{"compound": "KBi4O6I", "space_group": "P6/mmm", "method": "r²SCAN", "formation energy per atom [eV atom⁻¹]": -1.2}
{"compound": "B2 AuLu", "space_group": "No. 221", "method": "SevenNet-l3i5 (machine-learned potential)", "Voigt–Reuss–Hill shear modulus [GPa]": 21.20, "E_VRH [GPa]": 59.23, "elastic modulus C11 [GPa]": 115.2, "elastic modulus C12 [GPa]": 86.03, "elastic modulus C44 [GPa]": 27.26, "Poisson's ratio from the Hill-averaged bulk and shear moduli": 0.397}
{"compound": "InGaBAs3", "space_group": "No. 156", "method": "PET-OMAD-S (machine-learned potential)", "Voigt–Reuss–Hill shear modulus [GPa]": 32.59, "E_VRH [GPa]": 84.62, "elastic modulus C11 [GPa]": 106.0, "elastic modulus C12 [GPa]": 47.02, "elastic modulus C13 [GPa]": 42.24, "elastic modulus C33 [GPa]": 163.8}
{"compound": "GaAlN2", "space_group": "P3m1", "system": "-1.2% biaxial strain in the (0001) plane", "method": "LAK", "electron band mass [m_e]": 0.27}
{"compound": "HfNiSi", "space_group": "F-43m", "method": "RPBE", "cell volume per atom [Å^3/atom]": 16}
{"compound": "ordered AlSe0.75S0.25", "space_group": "No. 156", "system": "+1.6% isotropic strain within the (0001) plane", "method": "r2SCAN+D3(BJ)", "orientationally averaged effective hole mass (harmonic average) [m_e]": 0.536, "E_strain [meV atom⁻¹]": 4.720, "mean in-plane stress σ∥ (positive = tensile) [GPa]": 1.952}
{"compound": "Fe3Pd4Ni2Si3", "space_group": "No. 164", "system": "fixed Fe3Co4Ni2Si3 cell", "method": "PBE", "spin polarisation in the vicinity of the Fermi level [%]": -46.94, "maximum local spin moment [μ_B]": 2.140}
{"compound": "Pb3Si", "space_group": "P-4m2", "method": "LDA", "remark": "without LO-TO splitting", "ω_max(Γ) [1/cm]": 289}
{"compound": "ordered Mg2Sn0.5Si0.5O4", "space_group": "No. 10", "method": "PBE+D3", "theoretical energy band gap [eV]": 3.4}
{"compound": "ordered Hf0.5Zr0.5S2", "system": "two-dimensional (2D) nanosheet", "method": "MS2", "ionisation energy [eV]": 6.7}
{"compound": "spinel Y2CdS4", "space_group": "No. 227", "system": "at p = 0.5 GPa", "method": "PBEsol", "min. optical phonon freq. at Γ (imag. as negative) [1/cm]": 51.61, "ne − no": 0.000}
{"compound": "Y2AlN3", "space_group": "C2/m", "method": "r²SCAN", "cell volume per atom [Å^3/atom]": 13}
{"compound": "zinc monoselenide", "space_group": "No. 186", "system": "fixed ZnS cell", "method": "HSE06@PBE", "theoretical energy band gap [eV]": 2.9, "lab value": "unstrained ZnSe (wurtzite, P63mc): band gap 2.83 eV (300 K)"}
{"compound": "antiperovskite Na3OCl", "system": "ε_biax = +2% in the (111) plane, all other strains zero", "method": "PBEsol", "min. optical phonon freq. at Γ (imag. as negative) [1/cm]": 57.47, "average ε∞": 2.937, "zero-frequency electronic refractive index (directional average)": 1.714}
{"compound": "SbRuO3", "space_group": "No. 99", "method": "PBE", "density of states within about 0.2 eV of the Fermi energy [states/eV per atom]": 0.426}
{"compound": "RuCoNiSi6", "space_group": "No. 156", "system": "uniaxial strain ∥ [1-100]: -1%", "method": "PBEsol", "cell volume per atom [Å^3/atom]": 13}